r²SCAN gives Fe at an interstitial site (Fe_{i}) in monoclinic hafnia in #14 (at the global minimum of its migration energy profile) (remark: the supercell may bias an open shell's anisotropy; not checked against measurements) an algebraically smallest eigenvalue of Pij, the elastic dipole tensor, in the 0 charge state (positive if the crystal expands) of 2.3 eV, an intermediate principal elastic dipole component, charge 0 (sign convention: positive = expansive) of 7.8 eV and a largest principal value of the elastic dipole tensor in charge state 0 (positive for lattice expansion) of 14.9 eV.
DD-r2SCAN predicts that a Se substitutional on C (Se_{C}) in 4H-silicon carbide (most stable geometry for each charge state) (remark: not checked against measurements) has a lowest diagonal component of the elastic dipole tensor in its principal axes, for charge state +1 and a Fermi level at the valence band edge (positive if it swells the crystal) of 16.9 eV, a middle eigenvalue of the elastic dipole tensor, charge state +1, EF at the valence band maximum (positive for lattice expansion) of 21.4 eV and a P1 in the +1 charge state for EF = Ev (elastic dipole principal values ordered P1 ≥ P2 ≥ P3, positive for dilatation of the crystal) of 22.8 eV.